First-principles data

When a (775)-oriented metallic rhodium surface in Fm-3m (non-reconstructed, misoriented from the (111) plane) is calculated with DFT-PBEsol (remark: not checked against measurements), the specific surface energy is 2.63 J/m².

When the gas-phase dissociation Ir(allyl)(CO)2 → Ir(CO)2 + allyl is calculated with PBE0-D3(BJ)//ωB97X-D3(BJ) (remark: not checked against measurements), the energy required to break the bond at T = 0 K is 3.46 eV.

When Ge on In's site next to interstitial F in bixbyite In2O3 in Ia-3 (in its lowest form at each charge) is calculated with DFT-HSE06 (remark: not checked against measurements), the hydrostatic strain-induced shift in formation energy for charge state q = 0 at ΔV/V = -1.5% is -72 meV, the hydrostatic strain-induced shift in formation energy for charge state q = 0 at ΔV/V = +1.5% is 66 meV, the formation energy relative to the unstrained crystal at -2% biaxial strain in the (001) plane, most stable orientation, defect charge 0 is -103 meV, the formation energy relative to the unstrained crystal at +2% biaxial strain in the (001) plane, most stable orientation, defect charge 0 is 88 meV, the change in defect formation energy at -1% strain under uniaxial stress along [110] for charge state 0, most favorable orientation is -61 meV and the change in defect formation energy at +1% strain under uniaxial stress along [110] for charge state 0, most favorable orientation is -35 meV.

We ran DFT-r2SCAN on an O atom (bonded to 2 In and 1 Zn; 2.52 Å from the defect) at interstitial H (charge -1; as a hydroxyl; nearest metals Zn at 2.5 Å, In at 2.7 Å, Zn at 2.7 Å, Ga at 3.0 Å and Zn at 3.2 Å) in a-InGaZnO4 at a low density of 5.24 g/cm³ (remark: such values missed their lab check; a learned potential made the glass; metals trap two of the electrons, and in HSE06 such forms are almost never as stable as charge +1; includes a lasting rearrangement of the glass) and found that its NQCC C_Q for ¹⁷O is 4.86 MHz and its asymmetry η_Q of the quadrupole coupling tensor is 0.65.

We ran DFT-HSE06 on an O vacancy with added 2 F near the interface of HfO2 on Si(001) (0.3 Å into the amorphous HfO2 from interface 1, the upper (001) face of Si against HfO2) (remark: one site in one model) and found that its net spin moment, q = 0 is 0.00 Bohr magnetons.

When an O atom (bonded to 2 In and 1 Ga; 3.39 Å from the defect) at interstitial H (charge -1; as a hydroxyl; nearest metals Ga at 2.4 Å, Zn at 2.6 Å, Ga at 2.6 Å, Ga at 2.6 Å and In at 2.9 Å) in amorphous InGaZnO_x (In/Ga/Zn molar ratio 2/1/1) is calculated with HSE06 on r2SCAN geometries (remark: such values missed their lab check; a learned potential made the glass; the structure isn't a minimum in HSE06; metals trap two of the electrons, and in HSE06 such forms are almost never as stable as charge +1; includes a lasting rearrangement of the glass), the NQCC C_Q for ¹⁷O is 4.74 MHz.

We ran DFT-r2SCAN on Ag on W's site in amorphous W36Si14N50 (mean over sites) (remark: not checked against measurements; a learned potential made the glass; some hops differ from the host atom's; only 2 sites gave a value; sites were chosen for an easy hop of the host's atom) and found that its defect-pair binding energy with a neighbouring V_W (positive: attractive, negative: repulsive) is 0.68 eV.

When rearranged NH2/NH-terminated amorphous Si3N4 after adsorption of 5.2 HCl/nm² (cell area 1.16 nm²) is calculated with HSE06//r2SCAN+rVV10 (remark: a rebuilt layer, which a real surface needn't reach; one patch of a glass that a learned potential made), the valence band maximum of the slab's upper half relative to vacuum is -6.32 eV and the LUMO level of the upper half of the slab relative to vacuum is -1.15 eV.

When the elementary step SiH2SiH2_ad → 2 SiH2_ad on Si-terminated Mo5Si3(110) is calculated with harmonic transition-state theory on RPBE//rev-vdW-DF2 (remark: the saddle has no imaginary mode on a rigid slab), the base-10 logarithm of the forward reaction rate constant in s⁻¹ at 200 °C is 9.0, the base-10 logarithm of the forward reaction rate constant in s⁻¹ at 300 °C is 9.6, the base-10 logarithm of the forward reaction rate constant in s⁻¹ at 400 °C is 10.0 and the log10 of the reverse reaction rate per site in s⁻¹ at unit coverages and 300 °C is 8.6.

When CH3NH2 on the (321) surface of molybdenum is calculated with RPBE//rev-vdW-DF2 (remark: the same calculation in rev-vdW-DF2 missed its lab check), the ΔE_ads (negative for stable adsorption) is -0.78 eV and the formation energy w.r.t. CH4(g) + NH3(g) + H2(g) is 0.38 eV.

We ran binary-encounter-Bethe (BEB) theory on Hartree-Fock orbitals with an ωB97M-V threshold on gaseous GeH (name: germylidyne radical) (remark: not checked against measurements) and found that its Maxwellian-averaged ionization rate coefficient at an electron temperature of 2 eV is 6.6e-16 m³/s, its Maxwellian-averaged ionization rate coefficient at an electron temperature of 3 eV is 3.5e-15 m³/s, its Maxwellian-averaged ionization rate coefficient at an electron temperature of 5 eV is 1.5e-14 m³/s and its Maxwellian-averaged ionization rate coefficient at an electron temperature of 10 eV is 5.4e-14 m³/s.

We ran r2SCAN ΔSCF on r2SCAN+rVV10 geometries on a Si atom (in Cl2HSi; bonded to H and 2 Cl, and to O of the surface) of reacted SiHCl3 (split into Cl2H2OSi (with OH from the slab, with no bond to the surface) and Cl (on Al)) on OH-terminated amorphous Al2O3 (7.2 OH nm⁻²) (areal coverage of 0.90 per square nanometer) (remark: not checked against measurements; one small patch, and a learned potential made the glass; the surface is metastable, as it has a lower form; other products may be lower) and found that its Si 2p3/2 core-level binding energy shift ΔE_B referenced to Si coordinated by H and 3 Cl in the free SiHCl3 molecule is -1.53 eV, its initial-state part of the Si 2p3/2 shift (relative to Si bonded to H and 3 Cl in gaseous SiHCl3) is -0.85 eV and its final-state (screening) part of the Si 2p3/2 shift (relative to Si bonded to H and 3 Cl in gaseous SiHCl3) is -0.68 eV.

When the aqueous cleavage of the Ge-Si bond of GeH(SiH3)F-SiH3 (a cluster model of SiGe) by HF (3 further explicit waters, etchant at 1 mol/L, associative path) is calculated with r2SCAN-D4/SMD//B3LYP-D4 (remark: this method missed its lab check; the change with temperature is unreliable; ωB97M-V's barriers for Ge and SiGe are far above those from measured etch rates), the log10(k_Eyring/s⁻¹) per bond at 80 °C with 1 mol/L etchant is -10.3.

We ran DFT-PBEsol on the band of the torsion of OH bonded to Si (one mode per cell) at the reacting site after the step O-HfCl3* + N2H4 → O-HfCl2(NHNH2)* + HCl (earlier: HfCl4 binds at O-H and loses Cl as HCl) on α-cristobalite SiO2(101) slab bearing 4.9 single silanols (≡Si-OH) per square nanometer of surface (simulation cell of 1.6 nm²) (remark: not checked against measurements; the product may have lower forms; rough, from few k-points) and found that its in-plane IR intensity per cell (x + y) is 96 km/mol.

When the initial uptake of HfCl4 after the inhibitor acetylacetone (enol) (100 Pa; a full layer wherever it stays) on bare Cu(111) versus β-Si3N4(0001) with 6.0 OH and 6.0 NH per nm² (at 10 Pa precursor) is calculated with transition-state theory on optB88-vdW//r2SCAN+rVV10 (no better than guessing on published processes) (remark: r2SCAN+rVV10 missed its lab check on sticking probabilities; first steps on ideal surfaces, not a film's selectivity; the limits are for a further step that takes 1 s or no time; the slab has a lower form; this approach missed its lab check on selectivity; uptake on Cu(111) may be too high; uptake on hydroxylated Si3N4 may be too low), the lower limit of the base-10 logarithm of the rate of uptake on Cu(111) relative to that on hydroxylated Si3N4 at 150 °C is -8.1, the lower limit of the base-10 logarithm of the rate of uptake on Cu(111) relative to that on hydroxylated Si3N4 at 250 °C is -9.6, the lower limit of the base-10 logarithm of the rate of uptake on Cu(111) relative to that on hydroxylated Si3N4 at 350 °C is -4.6, the upper bound of log10 of the Cu(111)-to-hydroxylated-Si3N4 uptake-rate ratio at 150 °C is 6.5, the upper bound of log10 of the Cu(111)-to-hydroxylated-Si3N4 uptake-rate ratio at 250 °C is 6.2 and the upper bound of log10 of the Cu(111)-to-hydroxylated-Si3N4 uptake-rate ratio at 350 °C is 6.0.

When the aqueous cleavage of the Sn-O bond of Sn(OH)3-OGa(OH)2(H2O) (a cluster model of an oxide of In, Ga, Zn or Sn, such as IGZO or ITO) by HF with H3O⁺ (reactants plus 3 explicit H2O, preformed etchant complex conc. 1 M, incoming group attaches to the metal first) is calculated with LC-ωPBE-D3(BJ)/SMD//B3LYP-D4 (remark: this method missed its lab check; includes the metal's uptake of water; the metal may hold too few waters; forms with a further bridge, which can be much lower, were left out), the free energy of the pre-reaction complex with respect to the isolated reactants at 25 °C is -80.6 kJ mol⁻¹, the first transition-state free energy referenced to the reactants at infinite separation (tin–fluorine bond formation, 25 °C) is -44.9 kJ mol⁻¹, the Gibbs free energy of the first intermediate (bond intact, new non-water ligand on the metal) relative to the separated reactants at 25 °C is -114.5 kJ mol⁻¹, the G(INT2) − G(separated reactants) at 25 °C (bond intact, new non-aqua ligand on the metal) is -58.9 kJ mol⁻¹, the ΔG‡ for Sn-O bond cleavage via TS3 measured from the separated reactants at 25 °C is -59.1 kJ mol⁻¹ and the relative Gibbs energy of the post-reaction complex (25 °C, separated reactants as zero) is -107.6 kJ mol⁻¹.

We ran DFT-PBEsol on polar orthorhombic (Pca21) ZrO2 with Y on 3.12% of the cation sites, Ga on 3.12% of the cation sites and compensating vacancies on 1.56% of the O sites (stress-free, one quasi-random Zr30YGaO63 cell) (remark: not checked against measurements) and found that its tr(ε_∞)/3 is 5.43.

We ran ωB97M-V//ωB97X-D3(BJ) on the gas-phase dissociative ionization e⁻ + triaz → CH3CHNNNCH(CH3)2 + CH3⁺ + 2 e⁻ (parent molecule: the neutral radical of the 1,3-diisopropyltriazenido ligand) (remark: not checked against measurements) and found that its thermochemical threshold at 0 K is 10.88 eV.

We ran r2SCAN on r2SCAN+rVV10 geometries on an unsupported 6-cation-layer (001) slab cleaved from ferroelectric o-ZrO2 (Pca21) (bulk polarization along c, both surfaces with 4 H2O adsorbed apiece per 27 Å² cell, surface polarity assigned as cleaved) (remark: the same calculation in r2SCAN+rVV10 missed its lab check; the film left that phase as it relaxed, and what it became depends on the search; rough, as the bare film leaves this phase) and found that its average adsorption energy E_ads per H2O molecule, referenced to the clean slab (negative if favourable) is -1.072 eV.

When Sn on Hf's site in monoclinic HfO2 in P21/c (charge +1, spin 1/2, about C1 symmetry, nucleus: Hf with 7 O at 2.03 to 2.21 Å, 2.17 Å from the atom with the most spin) is calculated with DFT-HSE06 (remark: the isotropic part lacks core polarization), the smallest-magnitude principal value of the ¹⁷⁷Hf hyperfine tensor is -15.3 MHz, the intermediate-magnitude principal value of the ¹⁷⁷Hf hyperfine tensor is -16.4 MHz and the principal component of A(¹⁷⁷Hf) with the largest absolute value is -17.9 MHz.

When lone tin adatom on suspended monolayer 1H-TaS2 with one oxygen dopant replacing an S atom of the upper face (adsorbed from above, 48-atom sheet supercell) is calculated with rev-vdW-DF2, the WF, atom side is 5.40 eV.

When the gas-phase dissociative electron attachment e⁻ + AcOnBu → CH3C(O)OCH2 + nPr⁻ (parent molecule: butyl acetate) is calculated with ωB97M-V//ωB97X-D3(BJ) (remark: not checked against measurements; a structure keeps a stray imaginary mode), the thermochemical threshold at 0 K is 3.82 eV.

We ran B3LYP-D4/C-PCM on the aqueous cleavage of the Si-N bond of Si(NH2)2F-NHSiH3 (a cluster model of silicon nitride) by water (helped by HF) (3 further explicit waters, etchant at 1 mol/L, associative path) (remark: this method missed its lab check; ωB97M-V's Si-N barriers are far below those from measured etch rates) and found that its rise in G at 25 °C evaluated between the same two points as the ωB97M-V barrier is 30.8 kJ mol⁻¹.

When the gas-phase reaction SiMe3(OtBu) → SiMe3 + OtBu is calculated with a collision-limit estimate on CCSD(T)//PBE0-D3(BJ) (remark: not checked against measurements), the log10 k_∞ (s⁻¹), upper bound, 200 °C is -35.2, the log10 k_∞ (s⁻¹), upper bound, 300 °C is -25.6 and the log10 k_∞ (s⁻¹), upper bound, 400 °C is -18.9.